Simulation summary

According to r2SCAN, the (111) surface of C54 TiSi2 (space group Fddd) has an E_surf of 1.62 J m-2.
At the r2SCAN level, a (110) slab of cesium cobalt fluoride Cs₂CoF₅ (space group Cmmm) (remark: may be polar) shows an E_surf of 0.57 J m-2.